| crystal | space group | case | theory | result |
|---|---|---|---|---|
| Sc6ReO12 | R-3 | (10-11) surface, 11.7 Å film | DFT-r2SCAN | calculated energy gap 0.54 eV |
| Hf3CrCo8 | R3m | neutral Hf vacancy (next to 12 Co, 3 Cr and 1 Hf), 36-atom cell, from the pure elements | MACE-MPA-0 (machine-learned potential) | formation enthalpy 3.60 eV |